Calculated properties

| Formula | Space group | Case | Method | Remark | Result |
|---|---|---|---|---|---|
| CNAS (NbAl3Ca3Si2O14) | - | missing Nb atom, at the defect's most favorable μ limit | r2SCAN with HSE06 band edges | - | formation energy with Fermi level at valence band top (charge +3) 3.86 eV; formation energy with Fermi level at valence band top (charge +2) 4.52 eV; formation energy with Fermi level at valence band top (charge +1) 6.17 eV; formation energy with Fermi level at valence band top (charge 0) 7.23 eV; formation energy with Fermi level at valence band top (charge -1) 9.12 eV; formation energy with Fermi level at valence band top (charge -2) 11.83 eV |
| ZnFe14Si | P4/mmm | - | r2SCAN + SOC | - | magnetic anisotropy constant 0.35 MJ/m³; magnetic anisotropy energy 0.030 meV per magnetic atom; magnetic anisotropy field 0.40 T; magnetic hardness parameter 0.30; bound on the energy product 580 kJ/m³ |
| AuSc4CSb | Cmcm | - | r2SCAN | - | field gradient Vzz (Au) 38.3 ×10²¹ V/m²; field gradient's asymmetry (Au) 0.39; quadrupole coupling size (Au) 506 MHz; highest NQR line (Au) 260 MHz |
| MnZr3Hf3Te2 | P-62m | - | r2SCAN + SOC | - | magnetic anisotropy constant -1.91 MJ/m³; magnetic anisotropy energy -2.3 meV per magnetic atom |
| Ir2CaGeSi | I4mm | - | r2SCAN | - | quadrupole coupling size (Ir) 107 MHz; highest NQR line (Ir) 57.8 MHz |
| Ir2NiV | R-3m | - | r2SCAN + SOC | - | orbital moments (spins along c, Ni) 0.020 μB; orbital moments (spins along a, Ni) 0.011 μB |
| orthorhombic V2O5 | Pmmn | Ti replacing vanadium | r2SCAN+rVV10 with HSE06 band edges | - | transition level below conduction band (+2/+1) 1.97 eV |
| OsCoBaO6 | P312 | - | r2SCAN+U | - | rms displacement along one axis at 0 K (Ba) 0.040 Å; rms displacement along one axis at 0 K (Co) 0.036 Å; rms displacement along one axis at 0 K (Os) 0.028 Å; rms displacement along one axis at 0 K (O) 0.057 Å |
| Ba(OH)Cl | Pnma | electrons | HSE06 + SOC | - | Seebeck coefficient at 300 K (doping 1e+18 per cm³) -421 μV/K; Seebeck coefficient at 300 K (doping 1e+19 per cm³) -229 μV/K; Seebeck coefficient at 300 K (doping 1e+20 per cm³) -78 μV/K; Seebeck coefficient at 300 K (doping 1e+21 per cm³) -35 μV/K |
| LaH6P3O6 | P-1 | T = 300 K | r2SCAN | - | frequency below which heat is carried in 100 nm grains (90%) 120 cm-1 |
| amorphous W75Hf11Ni8Si6 | - | - | r2SCAN | a learned potential made the glass | Young's modulus 176.830 GPa |
| MgCrPd6 | P4/mmm | - | r2SCAN + SOC | - | orbital moments (spins along c, Cr) 0.004 μB; orbital moments (spins along a, Cr) 0.010 μB |
| α-WLa2O6 | - | Cl replacing O, 2a site (0, 0.45, 0.54), most favorable growth conditions for the defect | r2SCAN with HSE06 band edges | further charges may be stable | formation energy with Fermi level in mid gap 0.31 eV |
| La4RhPtTe2 | P2/m | - | r2SCAN+rVV10 | - | field gradient Vzz (Pt) -7.01 ×10²¹ V/m²; field gradient's asymmetry (Pt) 0.73 |
| IrGdBN | P4/nmm | 193Ir Mössbauer spectroscopy | r2SCAN | - | quadrupole splitting (Ir) 6.88 mm/s; field gradient Vzz (Ir) 44.6 ×10²¹ V/m²; field gradient's asymmetry (Ir) 0.00 |
| AsPO4 | P2_1/m | missing O atom, Wyckoff 4f, x = 0.2, y = 0.56, z = 0.23, most favourable chemical potentials for this defect | r2SCAN+rVV10 with HSE06 band edges | further charges may be stable; By its imaginary polar vibration the perfect crystal would distort at 0 K, and these numbers are for the undistorted form | formation energy with Fermi level at valence band top (charge +1) -0.77 eV; formation energy with Fermi level at valence band top (charge 0) 1.48 eV |
| ZrSiO4 | I4_1/amd | defect pair of La replacing Zr and La replacing Zr | r2SCAN | the host may rearrange around La_Zr–La_Zr(+1) | transition level above valence band (+1/0) -0.13 eV |
| Na2CrPuS4 | P2/m | - | r2SCAN | - | states at the Fermi level per eV per atom of its element (Cr 3d) 0.12; states at the Fermi level per eV per atom of its element (Pu 6d) 0.005; states at the Fermi level per eV per atom of its element (Pu 5f) 0.14; states at the Fermi level per eV per atom of its element (S 3p) 0.032 |
| HgPdLa | P-62m | - | r2SCAN | - | quadrupole coupling size (Hg) 27.9 MHz; highest NQR line (Hg) 15.9 MHz |
| Al0.5Ga0.5N/In0.125Al0.125Ga0.75N on GaN(0001) | - | - | HSE06 + SOC | this method failed a lab check: barrier for holes | hole barrier from the first layer into the second -0.334 eV |
| GaPt3 | I4/mcm | - | r2SCAN | - | least unscreened plasma energy over polarisations 3.76 eV; lowest plasmon 22.31 eV; width of hyperbolic range 0.00 eV |
| Hg2LiKI6 | R-3 | - | r2SCAN+rVV10 | - | field gradient's asymmetry (Hg) 0.00; quadrupole coupling size (Hg) 487 MHz; highest NQR line (Hg) 243 MHz |
| PaDy2K2S6 | C2/m | - | r2SCAN+rVV10 shifted to the HSE06 gap | 4f levels left out | onset of direct absorption at 10 per μm 4.70 eV |
| Sc2Ba2O5 | P4/mmm | - | r2SCAN + SOC | - | undoped conductivity over relaxation time (900 K) 5e-05 ×10¹⁸ per Ω m s |